Calculated properties

the gas-phase dissociative electron attachment e⁻ + Te(CF3)Cl → TeCl⁻ + CF3
functional: CCSD(T)//ωB97X-D3(BJ)
remark: not checked against measurements
0 K thermochemical threshold energy: -0.25 eV

amorphous Si3N4 with 4.3 NH2 and 4.3 NH per nm², reaction [C4H7O2]* + HfCl4 → Cl* + [C4H7O2]HfCl3 at a full inhibitor layer of butanoic acid (bound by nPrCOOH + NH2* → C4H7O2* + NH3; 4.3 per nm²), 1.16 nm² cell, gas at 10 Pa
functional: transition-state theory on HSE06-D3(BJ)//r2SCAN+rVV10
remark: not checked against measurements; a higher saddle may lie on the way; an unconfirmed saddle; its edge-sharing tetrahedra may be unusually reactive; one patch of a glass that a learned potential made; the slab has a lower form; with estimated vibrations
log k (base 10, k in s⁻¹) for the surface reaction from the adsorbed state at 250 °C: -17.5

gaseous AgI, name: silver monoiodide
functional: ωB97M-V//ωB97X-D3(BJ)
remark: includes a large, rough spin-orbit shift
vertical ionization potential: 8.57 eV

gaseous Hf(EtCp)(NMe2)3, name: tris(dimethylamido)(ethylcyclopentadienyl)hafnium
functional: ωB97M-V//ωB97X-D3(BJ)
cation energy change on optimisation from the neutral molecule's geometry: -0.45 eV